DFT results

compound & case & theory & remark & result \\
\hline
amorphous In-Ga-Zn-O (In:Ga:Zn = 1:3:6) & In atom (bonded to 5 O; 3.53 Å from the defect) at an O vacancy holding one H (charge +1; as H on metal; the missing O was bonded to 1 Ga and 3 Zn; nearest metals Ga at 1.7 Å, Zn at 2.0 Å, Zn at 2.1 Å, Zn at 2.6 Å and Zn at 3.4 Å) & HSE06 on r2SCAN geometries & such values missed their lab check, which had only other elements; a learned potential made the glass; the sign means little, as η is near 1 & ¹¹⁵In nuclear quadrupole coupling constant (C_Q) 150 MHz \\
interstitial Ru in amorphous GeO2 & charge +2, Fermi level at mid-gap, mean over cells' lowest sites & r2SCAN & not checked against measurements; a learned potential made the glass & solution energy relative to bulk Ru 2.58 eV; solution energy relative to an isolated Ru atom -3.69 eV \\
amorphous In-Ga-Zn-O (In:Ga:Zn = 2:1:3) & O atom (bonded to 2 In and 1 Zn; 1.84 Å from the defect) at interstitial H (charge +1; as a hydroxyl; nearest metals Zn at 2.3 Å, Ga at 2.5 Å, Ga at 2.6 Å, In at 2.6 Å and In at 2.9 Å) & r2SCAN & not checked against measurements; a learned potential made the glass; without the cell's charged background, about 0.2 eV higher per unit of positive charge; with the core hole its sign may differ & O 1s BE shift (initial state only) vs. mean O BE of the defect-free film -0.03 eV; O 1s binding energy shift without final-state effects, relative to the same atom in the absence of the defect 0.31 eV \\
beta-Ga2O3 & substitutional Be on the Ga site next to substitutional Ca on the Ga site, in its lowest form at each charge & DD-r2SCAN & the pair may not be bound; not checked against measurements & defect relaxation volume in charge state -2 at EF = E_VBM 6.0 Å³; Ω_rel for q = -2 with EF at the conduction-band minimum -8.4 Å³; slope of defect formation energy vs. (001) biaxial tensile strain, charge state -2, Fermi level at VBM -151 meV/%; strain coefficient of the formation energy for uniaxial stress along [100], tension positive, charge state q = -2, EF = VBM -42 meV/% \\
a single Mn adatom on diamond(111), with one H on each top C atom & - & HSE06//r2SCAN+rVV10 & the same calculation in r2SCAN+rVV10 missed its lab check on barriers & hopping diffusion barrier E_hop along the lowest-barrier direction 0.013 eV \\
polar orthorhombic (Pca21) HfO2 with Y on 6.25% of the cation sites and Ta on 6.25% of the cation sites & (001) film at 0% biaxial strain, one quasi-random Hf28Y2Ta2O64 cell, uniform polarization reversal through the tetragonal structure & r2SCAN+rVV10 & - & average anion displacement during polarization switching, measured against the cations 0.568 Å; path-averaged dynamical charge of the anion -1.95 e \\
GaN(0001) with its top Ga layer fully capped by OH and H2O in a 3:1 ratio & surface O atom (bonded to Ga, and to Si of the adsorbate; level with the adsorbate-free surface's top heavy atom) beside the adsorbed product of the step O-H* + SiH3(NiPr2) → O-SiH3* + HNiPr2, coverage 0.95 per nm² & HSE06 ΔSCF on r2SCAN+rVV10 geometries & its lab check passed, but had no case like this; the slab has an unscreened polarization field; the surface is metastable, as it has a lower form; the slab's own field lowers the top's lines by roughly 0.2 eV against the substrate's; the product may have lower forms & O 1s binding energy (referenced to the vacuum level of the adsorbate-free surface, calibrated to one measured line) 535.57 eV \\
Br–Si(100)(2×1) with one Si–Br bond per dimer atom & O atom (in Cl2MoO2; bonded to Mo) of reacted MoO2Cl2 (turned into BrCl2MoO2 (with Br from the slab, on Si)), coverage 0.85 per nm² & r2SCAN ΔSCF on r2SCAN+rVV10 geometries & its lab check passed, but had no case like this; other products may be lower; less sure, as electrons probably drifted into a level that the hole pulls down & O 1s binding energy (referenced to the vacuum level of the adsorbate-free surface, calibrated to one measured line) 536.51 eV \\
α-AlF3(01-12) with an added AlF3 monomer & reaction Al(OH)* + F* + H2O(g) → Al(OH)2* + HF(g) at the added Al atom (originally bonded to 5 F), 1.92 nm² cell & ωB97M-V//r2SCAN+rVV10 & not checked against measurements & reaction energy of the ligand's uptake 0.08 eV \\
bilayer of GaSe-type GaInSe2 (Se-In-Ga-Se from the bottom) on GaSe-type GaInSe2 (Se-Ga-In-Se from the bottom) with its upper layer shifted 1/6 of the cell's long diagonal from AbbA AccA stacking & sites lettered from the bottom, anions in capitals, AbbA BaaB is at 1/3 & r2SCAN+rVV10 & not checked against measurements & energy vs. the AbbA BaaB stacking 44.85 meV per unit cell; interlayer distance between facing atomic planes 3.569 Å \\
BN/CuBiP2Se6 heterostructure (monolayer on polar monolayer) & √7×√7 on 1×1 cells, rotated by 19°, the polar layer strained to fit, the polar layer's dipole towards BN, which lies on its side with the Cu & rev-vdW-DF2 & not checked against measurements; sensitive to the choice of valence shells & layer-layer binding energy 16.09 meV/Å^2; interlayer distance between facing atomic planes 3.420 Å \\
the reaction CoH(PF3)4* → Co(PF3)4* + H* on Si-terminated CoSi2(111) precovered with 6.1 Co per nm² & 1.49 nm² cell & RPBE//rev-vdW-DF2 & an adsorbed state may be short-lived; the barrier may be far too high, as the path may not begin at the reactant's lowest pose; the program warned about an electronic state; only an estimate, as no saddle converged; the reactant is unbound in this method, so this means little & reaction barrier measured from the adsorbed reactant 1.26 eV \\